Y on Ge's site in diamond-cubic Ge [Fd-3m] (at the measured lattice, charge 0, spin 1/2, about C3v symmetry, nucleus: Ge with 4 Ge at 2.45 to 2.48 Å, 4.35 Å from the atom with the most spin, mean of 3 alike) was studied in PBEsol on HSE06 geometries (remark: this charge is never the stable one; probably depends on the cell's size; sensitive to the k-mesh; the isotropic part lacks core polarization), where its ⁷³Ge isotropic HF parameter a equals -5.07 MHz and its ⁷³Ge dipolar hyperfine constant T (A∥ = a_iso + 2T) equals -1.33 MHz.
The (F_O + V_Ge) complex in α-quartz GeO2 (charge 0, spin 1/2, about C1 symmetry, nucleus: Ge with 4 O at 1.73 to 1.74 Å, 4.39 Å from the atom with the most spin) was studied in DD-PBE0 on HSE06 geometries (remark: the isotropic part lacks core polarization), where its ⁷³Ge isotropic HF parameter a equals 0.78 MHz and its ⁷³Ge dipolar hyperfine constant T (A∥ = a_iso + 2T) equals -0.01 MHz.
The Mn_i defect in zinc blende Si0.5Ge0.5 [F-43m] (an ordered alloy, charge +1, spin 2, about C3v symmetry, nucleus: Ge with 4 Si at 2.40 Å, 4.8 Å from the atom with the most spin) was studied in DD-PBE0 on HSE06 geometries (remark: the isotropic part lacks core polarization), where its ⁷³Ge isotropic HF parameter a equals 2.22 MHz and its ⁷³Ge dipolar hyperfine constant T (A∥ = a_iso + 2T) equals -0.04 MHz.
The (Ge_Al + Ge_Al) complex in α-Al2O3 (charge -1, spin 1/2, about C1 symmetry, nucleus: Ge with 6 O at 1.90 to 2.14 Å, part of the defect and with the most spin) was studied in r2SCAN on HSE06 geometries (remark: this charge is never the stable one; the isotropic part lacks core polarization), where its ⁷³Ge isotropic HF parameter a equals -1468 MHz and its ⁷³Ge dipolar hyperfine constant T (A∥ = a_iso + 2T) equals -3.15 MHz.
Ge on Si's site next to S on O's site in α-quartz SiO2 [P3221] (charge +1, spin 1/2, about C1 symmetry, nucleus: Ge with 3 O at 1.70 to 1.72 Å and 1 S at 2.25 Å, part of the defect, 2.25 Å from the atom with the most spin) was studied in HSE06 hybrid DFT (remark: the isotropic part lacks core polarization), where its ⁷³Ge isotropic HF parameter a equals 10.4 MHz and its ⁷³Ge dipolar hyperfine constant T (A∥ = a_iso + 2T) equals 0.52 MHz.
Within r2SCAN on HSE06 geometries, the (Ca_Al + Ge_Al) complex in AlN (charge +1, spin 1/2, about C1 symmetry, nucleus: Ge with 4 N at 1.81 to 1.88 Å, part of the defect, 5.25 Å from the atom with the most spin) (remark: the isotropic part lacks core polarization) is found to have a ⁷³Ge isotropic HF parameter a of -0.26 MHz and a ⁷³Ge dipolar hyperfine constant T (A∥ = a_iso + 2T) of -0.05 MHz.
Within DD-PBE0 on HSE06 geometries, the (Ge_Y + N_O) complex in bixbyite Y2O3 (charge +1, spin 1/2, on the Y site with 6 O at a mean 2.28 Å, about C1 symmetry, nucleus: Ge with 3 O at 1.82 to 1.83 Å and 1 N at 1.86 Å, part of the defect, 1.86 Å from the atom with the most spin) (remark: the isotropic part lacks core polarization) is found to have a ⁷³Ge isotropic HF parameter a of 24.3 MHz and a ⁷³Ge dipolar hyperfine constant T (A∥ = a_iso + 2T) of 0.47 MHz.
Within PBEsol on HSE06 geometries, the (Ge_Zr + Ge_Zr) complex in monoclinic ZrO2 [P2_1/c] (charge +1, spin 1/2, about Ci symmetry, nucleus: Ge with 5 O at 1.82 to 1.96 Å, part of the defect, 1.85 Å from the atom with the most spin, mean of 2 alike) (remark: the isotropic part lacks core polarization) is found to have a ⁷³Ge isotropic HF parameter a of 11.1 MHz and a ⁷³Ge dipolar hyperfine constant T (A∥ = a_iso + 2T) of 0.18 MHz.